{"compound": "low-density amorphous structure of InGaZnO4 at 5.24 grams per cubic centimetre", "system": "In atom (neighbours O at 2.09, 2.10, 2.15, 2.18 and 2.22 Å; nearest metal Zn at 3.21 Å; 3.49 Å from the defect) at an O vacancy holding one H (charge 0; as H on metal; the missing O was bonded to 2 In and 1 Zn; nearest metals In at 1.8 Å, In at 1.9 Å, Zn at 2.2 Å, Zn at 2.5 Å and In at 3.5 Å)", "method": "LAK on r²SCAN geometries", "remark": "a learned potential made the glass; this form is never the stable one in HSE06", "net s spin on the atom (in its PAW sphere) [electrons]": 0.002, "net p spin on the atom (in its PAW sphere) [electrons]": 0.000, "net d spin on the atom (in its PAW sphere) [electrons]": 0.000}